compound & system & functional & remark & result \\
\hline
clean In₂O₃(111) surface of the bixbyite phase & reaction In(tfac)* + Htfac(g) → In(tfac)2* + H* (on O) (tfac = trifluoroacetylacetonate) at a top In atom (originally bonded to 5 O), cell area 1.78 nm² & HSE06-D3(BJ)//r2SCAN+rVV10 & not checked against measurements; a state may be metastable & reaction energy of the ligand's uptake -1.46 eV \\
3-atom Ru nanocluster on adsorbate-free beta-Mo₂N(001) & no reaction with the surface & GGA-PBEsol & the same calculation in r2SCAN+rVV10 missed its lab check; rests on an intact structure that is metastable against reacting with the surface; the heaped form may be barely stable, or a saddle & energy of the heaped or upright form less the flat-lying form 1.86 eV \\
gas-phase reaction NbI4 → NbI3 + I & - & RPBE//PBE0-D3(BJ) & not checked against measurements & reaction enthalpy at 298 K 254.3 kJ/mol \\
amorphous Al₂O₃ with 7.2 OH per 100 Å² of surface & reaction C6H4N3* + H2 → benzotriazole + H* at a full inhibitor layer of benzotriazole (bound by benzotriazole + OH* → C6H4N3* + H2O; 3.6 per nm²), supercell area of 1.11 nm² & optB88-vdW//r2SCAN+rVV10 & r2SCAN+rVV10 missed its lab check on layers' densities and losses; includes a surface proton's move; one patch of a glass that a learned potential made; other bonds change too; the slab has a lower form & activation barrier (from the adsorbed state) 1.81 eV \\
the gas-phase reaction GeF2(OH)2 → GeF(OH)2 + F & - & a collision-limit estimate on ωB97M(2)//PBE0-D3(BJ) & not checked against measurements & log10 of an upper bound on the high-pressure rate constant in s⁻¹ (200 °C) -41.0; log10 of an upper bound on the high-pressure rate constant in s⁻¹ (300 °C) -30.8; log10 of an upper bound on the high-pressure rate constant in s⁻¹ (400 °C) -23.7 \\
an isolated pair of neutral Ni and Kr atoms & lowest electronic state found, relative to the separate atoms & scalar-relativistic ωB97M-V & not checked against measurements & interaction energy (0.25 Å apart) 10282.0 eV; interaction energy (0.3 Å apart) 6795.1 eV; interaction energy (0.35 Å apart) 4488.0 eV; interaction energy (0.4 Å apart) 3088.5 eV; interaction energy (0.45 Å apart) 2215.3 eV; interaction energy (0.5 Å apart) 1621.3 eV \\
SrTiO₃ (perovskite) & biaxially strained (110) film, ε = 0%, space group R3c & DD-PBE0 on r2SCAN+rVV10 geometries & not checked against measurements; its symmetry isn't settled & calculated band gap 3.43 eV \\
layered hexagonal (held flat) Al0.75Sc0.25N with B on 8.33% of the cation sites & clamped to the wurtzite phase's (0001) plane at +3% biaxial strain, one quasi-random Al32Sc12B4N48 cell & HSE06 on r2SCAN+rVV10 geometries & this method missed its lab check & calculated band gap (counting any defect levels) 2.78 eV \\
amorphous SiO2 with one OH group to six Si (modelled as Si36O75H6) & reaction Si-O + HCl → Si-Cl + H-O of one molecule with one Si-O bond, at one 1.61 Å bond picked for a low transition state, with the attacked Si bonded to 4 O, and the leaving O to 2 Si at an angle of 140° to the bond & r2SCAN on r2SCAN+rVV10 geometries & the same calculation in r2SCAN+rVV10 missed its lab check on reaction energies; the glass is a bond-switching model & reaction energy (from the free gas and the empty glass, negative if favourable) 0.59 eV \\
GaMe3 adsorbed on amorphous InGaZnO4 with 6.9 OH per nm² & adsorbed as the whole molecule, 0.86 per square nanometre & r2SCAN+rVV10 & one small patch, and a learned potential made the glass; the surface is metastable, as it has a lower form; at best metastable, as a reacted form is lower in r2SCAN+rVV10 & shortest bond from adsorbate Ga to surface O 2.06 Å; largest change in Ga-C bond length on adsorption 0.036 Å \\
cubic diamond (C) & (Hᵢ–N_C) defect complex, charge 0, C3v symmetry, local vibrational mode: the highest of 2, mainly a stretch of C-H & RPBE at r2SCAN's lattice & - & harmonic wavenumber 3325 cm-1 \\
gas-phase dissociation AcOMe⁻ (in loosely held pieces) → CH3OC(O)CH2⁻ + H & parent molecule: methyl acetate & ωB97M-V//ωB97X-D3(BJ) & not checked against measurements; the ion is at best metastable & dissociation energy at 0 K 2.17 eV \\
peroxide defect (q = +2) formed by hole self-trapping in amorphous In-Ga oxide with In:Ga = 1:5 & charge +2, as a peroxide ion, with O bonded to Ga at 2.01 Å, Ga at 2.01 Å, and O bonded to Ga at 1.95 Å, Ga at 1.98 Å & r²SCAN & a learned potential made the glass; the holes would rather be in the valence band & O-O bond length 1.489 Å; highest harmonic wavenumber of the defect's atoms, with the host held 838 cm-1; mean Bader charge of that O -0.70 e \\
reaction CCH₂CH₂C* + O* → CCH₂CHC* + OH* on the Ir(111) surface & - & rev-vdW-DF2 & not checked against measurements & reaction energy (each species adsorbed separately) 0.54 eV \\
the gas-phase ion-pair formation e⁻ + Y(tBu)Cl2 → YCl2⁻ + tBu⁺ + e⁻ & - & ωB97M-V//ωB97X-D3(BJ) & not checked against measurements & thermochemical threshold energy at 0 K 7.57 eV \\
gaseous NiI(NH2) & name: amidoiodonickel & B2GP-PLYP-D3(BJ)//ωB97X-D3(BJ) & not checked against measurements & vertical ionization energy 9.11 eV; adiabatic electron affinity 2.77 eV \\
W(110) (clean surface) & reaction [C6H4N3]H* + HfCp(NMe2)3 → [C6H4N3]Hf(C5H5)(NMe2)2* + HNMe2 (HfCp(NMe2)3 = (cyclopentadienyl)tris(dimethylamido)hafnium) at a full inhibitor layer of benzotriazole (bound by benzotriazole → C6H5N3*; 2.0 per nm²), supercell area of 1.48 nm² & optB88-vdW//r2SCAN+rVV10 & not checked against measurements & reaction energy (from the separated reactants to the separated products) -0.65 eV \\
CF4 adsorbed on Ru(0001), with a quarter layer of O in hcp hollows (2×2) & coverage 0.99 per nm², intact & r2SCAN+rVV10 & - & deformation energy of the surface 0.00 eV; deformation energy of the adsorbate 0.01 eV; interaction energy of the deformed adsorbate and surface -0.33 eV; nonlocal dispersion term of the adsorption energy -0.23 eV; zero-point energy change on adsorption 0.01 eV; highest harmonic wavenumber of the adsorbate 1256 cm-1 \\
a free-standing (001) film of 4 cation layers cut from polar orthorhombic (Pca21) Hf0.5Zr0.5O2 & polar axis c, Hf and Zr in alternate planes, with 2 H2O taken up on each face and 1 × (H⁺ taken off on the positive face and H⁺ added on the negative face) per 26 Å² cell & HSE06 on r2SCAN+rVV10 geometries & not checked against measurements; sensitive to the arrangement of H & vacuum level at the polarization's positive face minus that at its negative face 0.49 eV \\
near-interface V_O, amorphous SiO₂ on 1L MoS₂ & a-SiO₂, distance to interface 1: 2.7 Å, site coordination: 2 Si, EF = E_VBM(ML MoS₂), reference: O₂ molecule & HSE06+D3(BJ) & one site in one model; not converged with the cell's size; not checked against measurements & formation energy (charge +2) 5.51 eV \\
interstitial F at the asymmetric 52.2° grain boundary (3 -4 0)/(2 -11 10) (Σ75) in bcc Mo & site ranked 1 of 129 from the most stable by a learned potential, 0.67 solute atoms per nm² & LAK + Landauer transport & the same calculation in r2SCAN missed its lab check on pure metals' clean boundaries & specific resistance added to the clean boundary's 0.019 fΩ m²; specific resistance 1.02 fΩ m²; mean electron reflection probability (incident from the (3 -4 0) grain) 54.0 %; mean electron reflection probability (incident from the (2 -11 10) grain) 53.3 %; Landauer conductance per area 0.5268 ×10¹⁵ S/m² \\
aminated monoclinic HfO₂(001) with bridging NH₂ and OH densities of 3.8 and 3.8 nm⁻² & etch step *Hf + *OH + HCl(g) + H2O(g) → *Hf-Cl + H2O(g) + H2O(g) (HCl turning OH into H2O, with H2O as the proton's relay), cell area 1.06 nm² & rev-vdW-DF2//r2SCAN+rVV10 & not checked against measurements; a barrierless path may exist; other bonds change too; the surface is metastable, as it has a lower form & reverse barrier (from the adsorbed products) 0.93 eV; overall barrier (largest rise from any state to a later one, desorption included) 2.35 eV \\
gaseous ZnEtBr & name: bromo(ethyl)zinc & CCSD(T)//ωB97X-D3(BJ) & - & vertical ionization energy 10.03 eV \\
Al_ads on Al-terminated D0_22-Al₃Ta(101) & lowest-energy termination, no surface reconstruction & PBEsol + transition-state theory with r2SCAN vibrations & the same calculation in r2SCAN missed its lab check on pure metals' adatoms; this ideal face wouldn't be stable in equilibrium & log10 of the defect's own diffusion coefficient in cm²/s at 300 °C (across [010]) -11.6 \\